Calculated properties

[DFT (LDA)] Ba-alloyed SrTiO3 perovskite with 1 Ba on the Sr sublattice per 4 formula units, (001) film clamped to the lattice of SrVO3, space group Cmm2, pseudocubic axes a ≤ b (remark: not checked against measurements; for one orientation of the dopants; omits the quantum motion that keeps real SrTiO3 non-polar; includes local shifts around the defects): mean polar displacement of Ti along a = 0.000 Å, mean polar displacement of Ti along b = 0.000 Å, mean polar displacement of Ti along c = 0.138 Å